titanium monosilicide (space group Pnma), P trapped at a vacancy of Si
functional: r2SCAN meta-GGA
remark: not checked against measurements
base-10 logarithm of the number of vacancies per host atom needed to bind half of the phosphorus atoms at 100 °C: -86.7
base-10 logarithm of the number of vacancies per host atom needed to bind half of the phosphorus atoms at 400 °C: -48.2
base-10 logarithm of the number of vacancies per host atom needed to bind half of the phosphorus atoms at 800 °C: -30.4

vanadium disilicide (space group P6₂22), P trapped at a vacancy of Si
functional: RPBE on rescaled r2SCAN geometries
remark: not checked against measurements
base-10 logarithm of the number of vacancies per host atom needed to bind half of the phosphorus atoms at 100 °C: -81.8
base-10 logarithm of the number of vacancies per host atom needed to bind half of the phosphorus atoms at 400 °C: -45.8
base-10 logarithm of the number of vacancies per host atom needed to bind half of the phosphorus atoms at 800 °C: -29.1

trinickel silicide (space group Pm-3m), P trapped at a vacancy of Si
functional: r2SCAN meta-GGA
remark: not checked against measurements; the small cell strains the interstitial, raising its energy
base-10 logarithm of the number of vacancies per host atom needed to bind half of the phosphorus atoms at 100 °C: -81.7
base-10 logarithm of the number of vacancies per host atom needed to bind half of the phosphorus atoms at 400 °C: -45.3
base-10 logarithm of the number of vacancies per host atom needed to bind half of the phosphorus atoms at 800 °C: -28.5

iridium oxide (space group P4₂/mnm), P trapped at a vacancy of Ir
functional: PBEsol on rescaled r2SCAN geometries
remark: not checked against measurements
base-10 logarithm of the number of vacancies per host atom needed to bind half of the phosphorus atoms at 100 °C: -100.8
base-10 logarithm of the number of vacancies per host atom needed to bind half of the phosphorus atoms at 400 °C: -56.0
base-10 logarithm of the number of vacancies per host atom needed to bind half of the phosphorus atoms at 800 °C: -35.3